{"compound": "Mg5PbS3Se3", "space_group": "Cm", "method": "PET-MAD-S 1.6+D3(BJ) (machine-learned potential)", "mean atomic volume [Å³ per atom]": 26}